fluorine substituting for oxygen in amorphous indium gallium zinc oxide (In:Ga:Zn = 2:1:3), in place of an O atom that was bonded to Zn at 1.94 and 1.97 Å and In at 2.12 and 2.27 Å, Fermi level at the bottom of the conduction band, with 1/2 F<sub>2</sub> and 1/2 O<sub>2</sub> as references by HSE06 (relaxed in HSE06) (remark: a learned potential made the glass; not checked against measurements; one site in one model; the ion has left its site, so it's more like an interstitial near a neutral vacancy) => energy required to form the defect in charge state -1 0.07 eV
H_i in a-In-Ga-Zn-O (In:Ga:Zn = 5:1:6), site mean, E<sub>F</sub> set to the CBM, μ = ½E(H<sub>2</sub>) by DD-PBE0 (remark: a learned potential made the glass; not checked against measurements; some of its traps are shallow in r2SCAN, and may ionise in a larger cell) => energy required to form the defect in charge state -1 0.36 eV